Simulation summary

A neutral missing N atom (site 3 of 5) in ordered Hf0.6Zr0.4N in Cm (30-atom simulation cell, with respect to the elemental phases) was studied in TM (remark: doubtful: it includes the strain energy of another functional's geometry), where its formation energy equals 3.56 eV.

A neutral missing Mg atom (4-fold site) in ordered MgSi0.5Ge0.5O3 in P1 (30-atom simulation cell, with respect to the elemental phases) was studied in PET-OMat-S (machine-learned potential), where its formation energy equals 5.88 eV.

A neutral missing Ga atom (4-fold site) in Al4Ba2Ga3Ge in P-4m2 (40-atom simulation cell, with respect to the elemental phases) was studied in optB88-vdW (remark: doubtful: it includes the strain energy of another functional's geometry), where its formation energy equals 0.99 eV.

Within PET-OMat-S (machine-learned potential), a neutral Zn antisite on the Se site (site 5 of 6) in Cd5Se6Zn in P3m1 (36-atom simulation cell, with respect to the elemental phases) is found to have a formation energy of 3.41 eV.

A neutral missing N atom in La3N2S in P-3m1 (24-atom simulation cell, with respect to the elemental phases) was studied in r2SCAN, where its formation energy equals 3.82 eV.

A neutral missing W atom (site 1 of 2) in S8TaVW2 in P3m1 (36-atom simulation cell, with respect to the elemental phases) was studied in PBEsol (remark: doubtful: it includes the strain energy of another functional's geometry), where its formation energy equals 5.86 eV.

A neutral missing Fe atom in Fe4ScV in F-43m (24-atom simulation cell, with respect to the elemental phases) was studied in r²SCAN+rVV10 (remark: doubtful), where its formation energy equals 2.31 eV.

A neutral missing La atom in LaN2 in I4/mmm (La-rich case, periodic cell with 24 atoms) was studied in LDA (remark: doubtful: it includes the strain energy of another functional's geometry), where its formation energy equals 5.35 eV.